Simulation summary

The tin-zinc pair (Sn_Si–Zn_Si) in Si (silicon) (charge -1, spin 1/2, about C3v symmetry, nucleus: Si with 4 Si at 2.35 to 2.36 Å, 3.91 Å from the atom with the most spin, mean of 3 alike) was studied in PBEsol on HSE06 geometries (remark: the isotropic part lacks core polarization), where its isotropic ²⁹Si hyperfine coupling a equals -12.0 MHz and its axial ²⁹Si hyperfine coupling b (A∥ = a + 2b) equals -3.57 MHz.